Computed values

| crystal | space group | case | functional | result |
|---|---|---|---|---|
| Fe<sub>3</sub>Ni<sub>3</sub>Si<sub>2</sub> | Pmmm | +1% (100) biaxial strain | GGA-PBE | longest distance from Fe to its first shell of neighbours 2.588 Å; strain normal to the (100) plane -1.510 % |
| monoclinic HfO2 | P21/c | -0.75% biaxial strain in the (001) plane | r²SCAN | mean electron effective mass 1.36 electron masses |
| SnCSi6 | P-42m | +1.5% uniaxial strain along [001] | GFN1-xTB (tight binding) | volume 19.8 Å³ per atom |
| In2PAs | F-43m | - | MACE-MPA-0 (machine-learned potential) | bulk modulus 60 GPa |